Calculated properties

Crystal, System, Functional, Remark, Result
"SnO2 (tetragonal, P42/mnm) with 2.08% Se occupancy of the O site (1.1×10²¹ cm⁻³)", "periodic array of neutral dopants, at the undoped r2SCAN lattice, site symmetry m, no spin-orbit coupling", HSE06 on r2SCAN geometries, "not checked against measurements; another form is close in energy, and other methods may prefer it; other states lie between the host-like edges", calculated eigenvalue gap between occupied and empty bands of the doped system on the k-mesh used 2.025 eV
bare Ru(0001), "(1-ethyl-1,4-cyclohexadiene)(ethylbenzene)ruthenium adsorbed on a full inhibitor layer of butanethiol (bound by BuSH → C4H9S* + ½ H2; 5.7 per nm²), 1.57 nm² cell, gas at 10 Pa", transition-state theory on r2SCAN+rVV10, not checked against measurements; with estimated vibrations, "log₁₀ of the equilibrium fractional surface coverage of the undissociated molecule at 250 °C, reactions excluded -10.5"
the reaction Si(CH3)2(N(C(CH3)(NCH3))(CH3))* → Me-amd* + Si(CH3)2* on Cu(111), "Me-amd: N,N'-dimethylacetamidinate", harmonic transition-state theory on r2SCAN+rVV10//rev-vdW-DF2, the same calculation in rev-vdW-DF2 missed its lab check on barriers, log10 of the forward rate coefficient in s⁻¹ at 200 °C 6.4; log10 of the forward rate coefficient in s⁻¹ at 300 °C 7.6; log10 of the forward rate coefficient in s⁻¹ at 400 °C 8.4; log10 of the reverse reaction rate per site in s⁻¹ at unit coverages and 300 °C 9.9
sinoite (Si2N2O), "O-on-N antisite defect, spin-1/2 center with charge -2 and roughly C1 symmetry", HSE06, this charge is never the stable one, N↑ − N↓ summed over all N atoms 0.18 electrons; N↑ − N↓ summed over all O atoms 0.13 electrons; N↑ − N↓ summed over all Si atoms 0.69 electrons
layered hexagonal (held flat) GaN with Zn on 18.8% of the cation sites and compensating vacancies on 6.25% of the N sites, "stress-free, one quasi-random Ga39Zn9N45 cell", r2SCAN+rVV10, -, V/N_cation 22.36 Å3; c/a ratio 1.372
one Nb atom on free-standing graphene with a six-atom hole (one ring), -, RPBE on r2SCAN+rVV10 geometries, the same calculation in r2SCAN+rVV10 missed its lab check, "maximum binding energy over all sites, relative to the free atom (positive = bound) 9.38 eV; most favorable site energy, adatom on the perfect sheet as reference -8.65 eV"
reaction MoCl5* + H* → MoCl4* + HCl* on Si-terminated tetragonal MoSi2(112) precovered with 7.3 H per nm², cell cross-section 1.24 nm^2, r2SCAN+rVV10//rev-vdW-DF2, "the same calculation in rev-vdW-DF2 missed its lab check on clean surfaces' barriers; the layer rearranges into a higher form than its reference, and a lower one may exist; it may split as it lands; the surface itself rearranges; the barrier may be too low, as DFT didn't follow the whole path; DFT didn't follow the whole path", E_a relative to separately adsorbed reactants 2.48 eV
gas-phase reaction TaMe4 → TaMe3 + Me, -, PBE0-D3(BJ), -, "Ta-L bond length in the reactant (L = leaving ligand, bound through C) 2.139 Å; total Mayer-Wiberg bond order to the leaving ligand 0.92; relaxed force constant of the breaking bond 219 N/m; net charge on the dissociating ligand in the undissociated reactant from Bader analysis -0.52 e; vertical electronic dissociation energy (unrelaxed fragments) 391 kJ mol⁻¹"